[r²SCAN+U+rVV10] thallium molybdenum chloride TlMoCl6 [P-31m, no. 162]: density = 3.88 g/cm³